Within DFT (r2SCAN), AlIn3Cu4O8 in P2/m (at a pressure of 2 GPa) is found to have an electron band mass of 0.52 mₑ.
BiRuO3 in R3c was studied in DFT-PBE, where its volume per atom equals 12.4 Å^3/atom.
Cu3AgO2 in Cmce ([100] axis strained uniaxially by +2%) was studied in CHGNet 0.3.0 (machine-learned potential), where its volume per atom equals 14.4 Å^3/atom.
Within hybrid DFT (HSE06), AlLiCl2Br2 in Cm is found to have a computed minimum direct band gap of 4.520 eV.